Simulation summary

tetragonal Ta2MnCo5B2 (space group P4/mbm); r2SCAN; net magnetic moment 0.80 μB per atom
tetragonal LaYH4 (space group P4/nmm); r2SCAN; net magnetic moment 0.00 μB per atom
triclinic LuMgTiH7 (space group P-1); r2SCAN+rVV10; net magnetic moment 0.00 μB per atom
monoclinic CoInF7 (space group C2/c); r2SCAN+U+rVV10 (remark: the magnetic order is undecided); net magnetic moment 0.11 μB per atom